{"compound": "In₇AuLa₂", "space_group": "P4mm", "method": "r2SCAN meta-GGA", "absorption of a small sphere in water (400 to 700 nm) [μm²/μm³]": 12, "absorption of a small sphere in water (700 to 1350 nm) [μm²/μm³]": 4.0}
{"compound": "Sn₄Pd₃IrBa₂", "space_group": "P4̄m2", "method": "r2SCAN meta-GGA", "absorption of a small sphere in water (400 to 700 nm) [μm²/μm³]": 31, "absorption of a small sphere in water (700 to 1350 nm) [μm²/μm³]": 5.5}
{"compound": "Sc2Zr5In", "space_group": "Amm2", "method": "r2SCAN meta-GGA", "absorption of a small sphere in water (400 to 700 nm) [μm²/μm³]": 15, "absorption of a small sphere in water (700 to 1350 nm) [μm²/μm³]": 4.4}
{"compound": "AlGa₃Ca₂", "space_group": "Fmmm", "method": "r2SCAN meta-GGA", "absorption of a small sphere in water (400 to 700 nm) [μm²/μm³]": 17, "absorption of a small sphere in water (700 to 1350 nm) [μm²/μm³]": 8.3}
{"compound": "Zn₄Y", "space_group": "I4/mmm", "method": "r2SCAN meta-GGA", "absorption of a small sphere in water (400 to 700 nm) [μm²/μm³]": 25, "absorption of a small sphere in water (700 to 1350 nm) [μm²/μm³]": 3.6}
{"compound": "Zn₄CuPd₁₅", "space_group": "P4/mmm", "method": "r2SCAN meta-GGA", "absorption of a small sphere in water (400 to 700 nm) [μm²/μm³]": 18, "absorption of a small sphere in water (700 to 1350 nm) [μm²/μm³]": 4.3}
{"compound": "InAu", "space_group": "P6₃/mmc", "method": "r2SCAN meta-GGA", "absorption of a small sphere in water (400 to 700 nm) [μm²/μm³]": 12, "absorption of a small sphere in water (700 to 1350 nm) [μm²/μm³]": 3.4}
{"compound": "Ga₂Ni₂Sc", "space_group": "I4/mmm", "method": "r2SCAN meta-GGA", "absorption of a small sphere in water (400 to 700 nm) [μm²/μm³]": 20, "absorption of a small sphere in water (700 to 1350 nm) [μm²/μm³]": 6.3}